crystal & symmetry & system & theory & remark & calculated occupied-unoccupied gap [eV] \\
\hline
kosmochlor (NaCrSi₂O₆) & - & neutral vacancy on the Na sublattice (VNa), 40 atoms/cell & DFT-HSE06 & doubtful: the k-mesh, or the interpolation on it, may be too coarse & 0.121 \\
beta-TaNO & P2₁/c & substitutional Re impurity at the Ta site (ReTa), substituted fraction x = 1/8 & DFT-PBEsol & - & 0.145 \\
triclinic ZnGaAlSe₃Te & P1 & substitutional Sb impurity at the Te site (SbTe), substituted fraction x = 1/5 & DFT (LDA) & - & 0.206 \\
orthorhombic copper(II) metasilicate (CuSiO₃) & Pmma & substitutional C impurity at the O site (CO) (2-fold site), substituted fraction x = 1/24 & rVV10 & not the ground state & 0.000 \\